DFT results

According to ωB97X-D3(BJ), the gas-phase oxidative addition CuCp + CH3CH2I → Cu(C2H5)CpI (remark: a species has a lower, rearranged form) has a C-I distance (broken bond, in the product) of 3.27 Å, a C-I Mayer bond order (broken bond, in the product) of 0.05, a Cu-C distance (new bond in the product) of 1.96 Å, a Cu-C Mayer bond order (new bond in the product) of 0.81, a Cu-I distance (new bond in the product) of 2.43 Å and a Cu-I Mayer bond order (new bond in the product) of 0.96.